Within r²SCAN+rVV10, cubic iridium triphosphide (100) on cubic sodium bromide (100) is found to have a work of separation of 0.227 J/m², a shortest distance across of 2.99 Å and an interface dipole of 0.295 eV.
cubic niobium(110) on cubic rhodium(111), fit 3 was studied in r²SCAN+rVV10, where its work of separation equals 5.64 J/m², its shortest distance across equals 2.43 Å and its contact potential equals -0.481 eV.
cubic Co$_{2}$MnGe(100) on tetragonal InGaP$_{2}$(001) [zincblende (100)], fit 3 was studied in r²SCAN+rVV10 (remark: this method failed a lab check: work of separation), where its work of separation equals 2.87 J/m².
Within r²SCAN+rVV10, hexagonal osmium(0001) on trigonal Sb$_{2}$Te(0001) is found to have a work of separation of 2.06 J/m², a shortest distance across of 2.59 Å and a contact potential of 0.993 eV.
F-43m ZnSe(100) on I4/mmm SrO2(001) was studied in r²SCAN+rVV10, where its work of separation equals 0.438 J/m², its shortest distance across equals 2.16 Å and its interface dipole equals 1.24 eV.
Within r²SCAN+rVV10, cubic cadmium fluoride (111) on tetragonal silver aluminum sulfide (110) is found to have a work of separation of 0.874 J/m², a shortest distance across of 1.71 Å and an interface dipole of -0.597 eV.
orthorhombic Bi$_{2}$GeO$_{5}$(100) on cubic magnesium silicide (111) was studied in r²SCAN+rVV10, where its work of separation equals 1.34 J/m², its shortest distance across equals 1.96 Å and its interface dipole equals 0.561 eV.
tetragonal dinickel boride (101) on hexagonal molybdenum phosphide (10$\bar{1}$1), fit 3 was studied in r²SCAN+rVV10, where its work of separation equals 3.88 J/m², its shortest distance across equals 2.14 Å and its contact potential equals 0.587 eV.
tetragonal V$_{8}$N(100) on rhombohedral KNdTe$_{2}$(10$\bar{1}$1) was studied in r²SCAN+rVV10 (remark: this method failed a lab check: work of separation), where its work of separation equals 1.58 J/m².
Within r²SCAN+rVV10, orthorhombic strontium hydride (100) on tetragonal CZTS(001) is found to have a work of separation of 1.25 J/m², a shortest distance across of 1.64 Å and an interface dipole of -0.698 eV.
Within r²SCAN+rVV10, orthorhombic iridium monosilicide (011) on cubic dysprosium oxide (110) (remark: this method failed a lab check: work of separation) is found to have a work of separation of 1.82 J/m².
tetragonal copper aluminum diselenide (101) on cubic cadmium selenide (110) was studied in r²SCAN+rVV10, where its work of separation equals 0.668 J/m², its shortest distance across equals 2.36 Å and its interface dipole equals 0.303 eV.
Within r²SCAN+rVV10, cubic cobalt monosilicide (110) on tetragonal zinc silicon arsenide (110) (remark: this method failed a lab check: work of separation) is found to have a work of separation of 1.57 J/m².
Within r²SCAN+rVV10, tetragonal pentatungsten trisilicide (110) on tetragonal pentamolybdenum trisilicide (110) is found to have a work of separation of 5.61 J/m², a shortest distance across of 2.51 Å and a contact potential of -0.184 eV.
Within r²SCAN+rVV10, cubic YNiBi(110) on cubic lanthanum hafnate (110) is found to have a work of separation of 0.866 J/m², a shortest distance across of 1.95 Å and an interface dipole of 1.68 eV.
P-6m2 WN(10-10) on I-4 ZnIn2Se4(100) was studied in r²SCAN+rVV10 (remark: this method failed a lab check: work of separation), where its work of separation equals 0.226 J/m².
Within r²SCAN+rVV10, hexagonal yttrium disilicide (10$\bar{1}$1) on cubic YbPd(110) is found to have a work of separation of 1.98 J/m², a shortest distance across of 2.45 Å and a contact potential of 0.820 eV.
tetragonal strontium disulfide (100) on tetragonal barium titanate (100), fit 2 was studied in r²SCAN+rVV10, where its work of separation equals 1.10 J/m², its shortest distance across equals 2.45 Å and its interface dipole equals 0.577 eV.
orthorhombic barium metasilicate (001) on hexagonal potassium phosphide (10$\bar{1}$1) was studied in r²SCAN+rVV10, where its work of separation equals 0.442 J/m², its shortest distance across equals 2.56 Å and its interface dipole equals 0.0791 eV.
Within r²SCAN+rVV10, I4/mmm In(101) on C2/m TiO(20-1) is found to have a work of separation of 1.52 J/m², a shortest distance across of 2.67 Å and a contact potential of 1.15 eV.
Within r²SCAN+rVV10, trigonal hafnium ditelluride (0001) on tetragonal indium bismuthide (001) is found to have a work of separation of 0.280 J/m², a shortest distance across of 3.59 Å and a contact potential of 0.455 eV.
Within r²SCAN+rVV10, rhombohedral KHoS$_{2}$(10$\bar{1}$4) on cubic indium phosphide (110) is found to have a work of separation of 0.589 J/m², a shortest distance across of 2.64 Å and an interface dipole of -1.13 eV.
Within r²SCAN+rVV10, P31c Si3N4(10-10) on Fd-3m Ge(110) is found to have a work of separation of 1.82 J/m², a shortest distance across of 1.88 Å and an interface dipole of -0.109 eV.
Within r²SCAN+rVV10, tetragonal potassium tetrachloropalladate(II) (111) on tetragonal tin dioxide (100) is found to have a work of separation of 0.401 J/m², a shortest distance across of 2.65 Å and an interface dipole of -0.844 eV.